Compound	Space group	System	Theory	Density of states within about 0.2 eV of the Fermi level [states/eV per atom]
RuW2N3	Cm	on the lattice of TiW2N3	mBEEF	0.434